LAK on r2SCAN geometries predicts that a Zn atom (bonded to 5 O; 3.84 Å from the defect) at an O vacancy (charge +2; the missing O was bonded to 2 In, 1 Ga and 1 Zn; nearest metals Zn at 1.9 Å, Ga at 2.0 Å, In at 2.3 Å, In at 3.1 Å and In at 3.6 Å) in low-density a-InGaZnO4 model with ρ = 5.24 g·cm⁻³ (remark: such values missed their lab check; a learned potential made the glass; includes a lasting rearrangement of the glass) has a ⁶⁷Zn quadrupolar coupling constant C_Q of 8.3 MHz.